DFT results

When a (100) film of ScHfIr2 (about 9 Å thick ({110} on the underlying cubic axes), with Pt for the outermost Ir) is calculated with DFT-r2SCAN, the N(E) within ~0.2 eV of EF is 0.483 states/eV per atom. When the (111) surface of Y6Al2C in Fm-3m (11.1 Å film) is calculated with r²SCAN+SOC, the N(E) within ~0.2 eV of EF is 0.610 states/eV per atom. We ran r²SCAN+D3(BJ) on a sheet of CuBi in Pmma (1 layer) and found that its N(E) within ~0.2 eV of EF is 0.272 states/eV per atom. We ran BEEF-vdW on a (0 0 1)-oriented surface of Nb-W-Mo compound NbW6Mo5 in Immm (13.4-Å-thick slab) (remark: doubtful) and found that its N(E) within ~0.2 eV of EF is 0.660 states/eV per atom. When a (1 0 0)-oriented surface of Ca-Ag-In compound Ca2AgIn in Pmma (10.5-Å-thick slab) is calculated with DFT-HSE06 (remark: doubtful), the N(E) within ~0.2 eV of EF is 0.581 states/eV per atom. When a (1 0 1)-oriented surface of Ti-Ni compound Ti2Ni in I4/mcm (13.2-Å-thick slab) is calculated with BEEF-vdW, the N(E) within ~0.2 eV of EF is 1.494 states/eV per atom. When the (010) surface of LaYPt2 in Amm2 (7.6 Å film) is calculated with HISS, the N(E) within ~0.2 eV of EF is 0.579 states/eV per atom. We ran vdW-DF2 on the (110) surface of V3SiC in Cmcm (11.5 Å film) and found that its N(E) within ~0.2 eV of EF is 0.760 states/eV per atom. We ran DFT-PBEsol on a (0 0 1)-oriented surface of tantalum vanadium boride TaVB3 in Cmcm (6.1-Å-thick slab) and found that its N(E) within ~0.2 eV of EF is 0.408 states/eV per atom. When a (11-20)-oriented slab of titanium vanadium carbide TiV2C2 (around 7 Å in thickness, indices relative to the ordered structure's axes, outermost Ti exchanged for Zr) is calculated with DFT (LDA), the N(E) within ~0.2 eV of EF is 0.771 states/eV per atom and the largest local magnetic moment (spin contribution) is 0.000 μ_B. We ran DFT-PBEsol on a (0 1 0)-oriented surface of Sb4Se3Te3 in Immm (9.1-Å-thick slab) and found that its N(E) within ~0.2 eV of EF is 0.480 states/eV per atom. We ran DFT-PBEsol on the Ta-W compound Ta2W3 in P4/mmm and found that its N(E) within ~0.2 eV of EF is 0.570 states/eV per atom, its modulus of rigidity (Hill average) is 107.1 GPa, its isotropic Young's modulus in the Voigt–Reuss–Hill (VRH) scheme is 284.5 GPa, its elastic tensor component C11 is 439.5 GPa, its elastic tensor component C12 is 201.2 GPa and its elastic tensor component C13 is 188.7 GPa. Measurements on Ta0.4W0.6 (alloy, Im-3m) find a Young's modulus of 290 GPa (polycrystal, powder metallurgy, read from smoothed curve).